Simulation summary

## monoclinic Mg₂Pt₃O₈ (C2/m)
r2SCAN with HSE06 band edges results
p-type pinning level above the valence band edge: -0.35 eV
EC − EF at the n-type dopability limit: 1.36 eV

## BaMg3TiN4 (Cm)
r2SCAN with HSE06 band edges results
p-type pinning level above the valence band edge: 1.29 eV
EC − EF at the n-type dopability limit: 0.77 eV

## orthorhombic barium metaniobate (Pbam)
r2SCAN with HSE06 band edges results
remark: only lower bounds
p-type pinning level above the valence band edge: 1.24 eV
EC − EF at the n-type dopability limit: -0.34 eV

## In2SnO5 (Cmcm)
r2SCAN with HSE06 band edges results
p-type pinning level above the valence band edge: 2.11 eV
EC − EF at the n-type dopability limit: -0.93 eV

## α-V2O5 (Pmmn)
r2SCAN+rVV10 with HSE06 band edges results
p-type pinning level above the valence band edge: 1.98 eV
EC − EF at the n-type dopability limit: -0.29 eV

## tetragonal CuZn₂AlS₄ (I4̄2m)
r2SCAN with HSE06 band edges results
p-type pinning level above the valence band edge: 0.44 eV
EC − EF at the n-type dopability limit: 1.15 eV

## orthorhombic AgCd₂GaS₄ (Pmn2₁)
r2SCAN with HSE06 band edges results
p-type pinning level above the valence band edge: 0.70 eV
EC − EF at the n-type dopability limit: 0.24 eV

## orthorhombic InAsS₃ (Pnma)
r2SCAN+rVV10 with HSE06 band edges results
p-type pinning level above the valence band edge: 0.63 eV
EC − EF at the n-type dopability limit: -0.06 eV